{"formula": "τ-MnAl", "sg": "P4/mmm", "xc": "PBEsol+DMFT at 600 K with a fixed double counting", "magnetic ions' share of the states at the poorer edge of the gap by DMFT, taken as 0 if there is no gap or a wide band sets it [%]": 0.00, "mean lasting moment of the Mn atoms by DMFT [μB]": 2.60}
{"formula": "TaMn", "sg": "P4/nmm", "xc": "r²SCAN", "density [g/cm³]": 12.36, "energy above competing phases [meV/atom]": 163, "cohesive energy [eV/atom]": 5.56, "states at Fermi level [per eV per atom]": 0.61}
{"formula": "Mg2TcO4", "sg": "Imm2", "xc": "r²SCAN", "bulk modulus [GPa]": 150}
{"formula": "NiCu3", "sg": "Pm-3m", "xc": "PBEsol+DMFT at 600 K with a fixed double counting, paramagnetic", "paramagnet's gap by DMFT [eV]": 0.0, "mass enhancement by DMFT": 1.27, "electronic heat capacity coefficient γ by DMFT, per formula unit [mJ/(mol K²)]": 5.6, "largest instantaneous local moment along one axis by DMFT [μB]": 0.95, "paramagnet's largest lasting local moment along one axis by DMFT [μB]": 0.14, "expt.": "Cu0.75Ni0.25 (alloy, Fm-3m): band gap = 0 eV (metallic, no gap)"}